We ran HSE06 on I incorporated on the Te sublattice (I_Te) in Cd2S3TeZn2 (R3m) (1-in-4 replacement) and found that its calculated widest gap near the Fermi level is 0.865 eV and its calculated gap between filled and empty levels is 0.000 eV.

When the (100) surface plane of GeKNO (Pca2_1) (11.5 Å thick film) is calculated with HSE06, the calculated band gap is 3.67 eV.